Calculated properties

PBEsol ΔSCF on r2SCAN+rVV10 geometries predicts that a C atom (bonded to 3 H and C) of intact adsorbed BuSH on Mo(110), with half a layer of O in threefold hollows (2×1) (coverage 0.89 per nm²) (remark: its lab check passed, but had no case like this; at best metastable, as a reacted form is lower; the hole is probably overscreened in this small cell) has a core-level C 1s binding energy (from the Fermi level, calibrated to one measured line) of 284.55 eV.
HSE06 + transition-state theory with r2SCAN prefactors predicts that O-site vacancy in a low-density amorphous InGaZnO4 model (5.53 g/cm³) (168-atom model no. 4) (remark: a learned potential made the glass; not checked against measurements; corrected for the glass's own relaxation) has an activation energy of the defect's diffusivity (charge +2, 100 to 400 °C) of 1.30 eV and a log10 of the diffusivity's Arrhenius prefactor in cm²/s (charge +2, 100 to 400 °C) of -0.8.